DFT results

Nb (Im-3m); SCAN; elastic stiffness constant C44: 4.9 GPa; elastic stiffness constant C66: 4.9 GPa [lab value: C44 = 28.7 GPa (single crystal, 300 K)]
bcc Na; SCAN; elastic stiffness constant C44: 6.4 GPa; elastic stiffness constant C66: 6.4 GPa [lab value: C44 = 4.34 GPa (bcc, single crystal, 299 K)]